Calculated properties

Compound; Space group; Method; V/N [Å³/atom]
MoAs2Te2; P3; optB86b-vdW; 27